Computed values

Compound & System & Theory & Remark & Initial-state O 1s core-level shift (CLS) from the mean O binding energy in the defect-free film [eV] & O 1s BE shift (initial state only, same atom, defective minus pristine) [eV] \\
\hline
amorphous InGaZnO_x (In/Ga/Zn molar ratio 10/1/1) & O atom (bonded to 3 In; 2.95 Å from the defect) at an O vacancy holding one H (charge -1; as H on metal; the missing O was bonded to 2 In and 1 Ga; nearest metals Ga at 2.0 Å, In at 2.7 Å, In at 3.0 Å, In at 3.1 Å and In at 3.4 Å) & r2SCAN & not checked against measurements; a learned potential made the glass; it may ionize in a larger cell; metals trap two of the electrons, and in HSE06 such forms are almost never as stable as charge +1; includes a lasting rearrangement of the glass; without the cell's charged background, about 0.2 eV higher per unit of positive charge; with the core hole its sign may differ & 0.67 & 0.66 \\
amorphous InGaZnO_x (In/Ga/Zn molar ratio 3/1/2) & O atom (bonded to 3 In and 1 Ga; 3.06 Å from the defect) at an O vacancy holding one H (charge -1; as H on metal; the missing O was bonded to 2 In, 1 Ga and 1 Zn; nearest metals Zn at 1.9 Å, Ga at 2.0 Å, In at 2.1 Å, In at 2.4 Å and Ga at 3.4 Å) & r2SCAN & not checked against measurements; a learned potential made the glass; it may ionize in a larger cell; metals trap two of the electrons, and in HSE06 such forms are almost never as stable as charge +1; without the cell's charged background, about 0.2 eV higher per unit of positive charge; with the core hole its sign may differ & -0.02 & 0.18 \\
amorphous InGaZnO_x (In/Ga/Zn molar ratio 5/1/3) & O atom (bonded to 2 In and 1 Ga; 3.79 Å from the defect) at interstitial H (charge +1; as a hydroxyl; nearest metals Zn at 2.4 Å, In at 2.7 Å, In at 2.9 Å, In at 2.9 Å and In at 2.9 Å) & r2SCAN & not checked against measurements; a learned potential made the glass; includes a lasting rearrangement of the glass; without the cell's charged background, about 0.2 eV higher per unit of positive charge; with the core hole its sign may differ & -0.55 & -0.22 \\
InGaZnO$_{4}$ (amorphous) & O atom (bonded to 2 In and 2 Ga; 3.12 Å from the defect) at an O vacancy holding one H (charge +1; as H on metal; the missing O was bonded to 3 In and 1 Zn; nearest metals Zn at 1.8 Å, In at 2.2 Å, In at 2.3 Å, In at 2.5 Å and Zn at 3.0 Å) & r2SCAN & not checked against measurements; a learned potential made the glass; without the cell's charged background, about 0.2 eV higher per unit of positive charge; with the core hole its sign may differ & -0.29 & 0.07 \\
amorphous InGaZnO_x (In/Ga/Zn molar ratio 2/1/1) & O atom (bonded to 3 In and 1 Ga; 3.05 Å from the defect) at an O vacancy holding one H (charge +1; as H on metal; the missing O was bonded to 1 In, 1 Ga and 1 Zn; nearest metals Ga at 1.8 Å, In at 2.3 Å, Zn at 2.6 Å, Ga at 3.3 Å and Zn at 3.5 Å) & r2SCAN & not checked against measurements; a learned potential made the glass; without the cell's charged background, about 0.2 eV higher per unit of positive charge; with the core hole its sign may differ & 0.10 & 0.05 \\
amorphous InGaZnO_x (In/Ga/Zn molar ratio 1/1/4) & O atom (bonded to 2 In, 1 Ga and 1 Zn; 3.07 Å from the defect) at interstitial H (charge -1; as a hydroxyl; nearest metals Ga at 2.5 Å, Zn at 2.7 Å, In at 2.8 Å, Ga at 3.4 Å and Zn at 3.6 Å) & r2SCAN & not checked against measurements; a learned potential made the glass; metals trap two of the electrons, and in HSE06 such forms are almost never as stable as charge +1; includes a lasting rearrangement of the glass; without the cell's charged background, about 0.2 eV higher per unit of positive charge; with the core hole its sign may differ & 0.36 & 0.55 \\
non-crystalline In-Zn oxide of metal composition In:Zn = 1:5 & O atom (bonded to 4 Zn; to 5 Zn without the defect; 2.96 Å from the defect) at an O vacancy (charge 0; the missing O was bonded to 4 Zn; nearest metals Zn at 1.4 Å, Zn at 1.7 Å, Zn at 2.1 Å, Zn at 2.5 Å and Zn at 3.6 Å) & r2SCAN & not checked against measurements; a learned potential made the glass; with the core hole its sign may differ & 0.13 & -0.07 \\
Ga$_{2}$O$_{3}$ (amorphous) & O atom (bonded to 3 Ga; 2.96 Å from the defect) (the lower in shift of 2 such) at an O vacancy (charge 0; the missing O was bonded to 3 Ga; nearest metals Ga at 1.3 Å, Ga at 1.7 Å, Ga at 3.0 Å, Ga at 3.2 Å and Ga at 3.3 Å) & r2SCAN & not checked against measurements; a learned potential made the glass; includes a lasting rearrangement of the glass; with the core hole its sign may differ & 0.27 & -0.15 \\